{"compound": "amorphous Si₃N₄, surface groups: 4.3 NH₂/nm² + 4.3 NH/nm²", "system": "reaction [C4H7O2]* + Mo(CO)6 → [C4H7O2]Mo(CO)5* + CO at a full inhibitor layer of butanoic acid (bound by nPrCOOH + NH2* → C4H7O2* + NH3; 4.3 per nm²), less one molecule per cell,, 1.16 nm² cell, gas at 10 Pa", "method": "transition-state theory on optB88-vdW//r²SCAN+rVV10", "remark": "not checked against measurements; its edge-sharing tetrahedra may be unusually reactive; one patch of a glass that a learned potential made; the slab has a lower form; with estimated vibrations", "Arrhenius activation energy for reaction from the adsorbed state (250 °C) [eV]": 1.31, "log10 k_fwd (k_fwd in s⁻¹, adsorbed reactant) at 250 °C": -0.3, "log10 of the backward rate constant (s⁻¹) at 250 °C": 8.9, "log10 of the reactive uptake coefficient at 250 °C": -10.0}